DFT results

compound, space group, system, measured, functional, remark, result
m-gallium telluride, -, "freestanding sheet, 1 layer", -, r²SCAN+D3(BJ), -, mean distance to the nearest neighbour 2.540 Å; height between the outermost atoms 5.400 Å; lattice constant a 4.084 Å; lattice constant b 23.46 Å
Sn2AsBr, Pmn21, "freestanding sheet, 1 layer", -, PET-OMAD-S (machine-learned potential), doubtful: it includes the strain energy of another functional's geometry, energy of formation -0.32 eV per atom
Fe3Ni2, C2/m, "(110) slab, 11.3 Å film", -, PBEsol, -, surface energy 2.58 J/m²
GaAlNP, P3m1, -, -, PBE, -, energy of formation -0.48 eV per atom
B2 TiZn, -, "neutral vacant Zn site, 32-atom cell", -, PBEsol, -, mean outward shift of the defect site's first shell of neighbours -0.132 Å; largest shift of a host atom 0.132 Å
NiPtGeSi, Pm, -, -, PET-OMat-S (machine-learned potential), -, bulk modulus 142 GPa
HfTi3O8, C222, "N dopant on an O site (site 2 of 3), 1 in 24", -, LDA, doubtful: it includes the strain energy of another functional's geometry, substitution energy 4.95 eV
tantalum, -, "(001)-oriented slab, about 10 Å thick, with Au for the outermost Ta", -, PBE, -, work function 4.96 eV
HfZrSe4, C2/m, "freestanding sheet, 1 layer", -, LDA, -, electron affinity 5.38 eV
Sn3GeO8, Pmmm, "neutral vacant O site (site 3 of 4), 24-atom cell, from the pure elements", -, PBEsol, -, defect formation energy 4.11 eV
silver indium sulfide, Pna21, "(010) slab, 8.2 Å film", -, r2SCAN, -, surface energy 0.42 J/m²
zirconium nitride, P63/mmc, "(10-10) slab, 11.1 Å film", "bulk ZrN (NaCl type, Fm-3m): band gap 0 eV (a metal, no gap)", r2SCAN, -, calculated band gap 0.00 eV